| compound | space group | system | theory | calculated E_gap [eV] |
|---|---|---|---|---|
| Al2Ga3InN6 | No. 156 | - | DFT-LDA | 1.17 |
| HfZrTi2O8 | Imm2 | - | mBJ | 3.33 |
| AlTaO4 | Cmmm | -1% biaxial strain in the (100) plane | HSE06@PBE | 3.68 |
| ScTaO4 | C2/m | - | AM05 | 3.54 |